Calculated properties

AlInGa4Se3S3 (Cm) by r²SCAN+D3(BJ) => formation energy referenced to the Cm phases of In$_{2}$Ga$_{4}$Se$_{3}$S$_{3}$ and Al$_{2}$Ga$_{4}$Se$_{3}$S$_{3}$ 3.690 meV/atom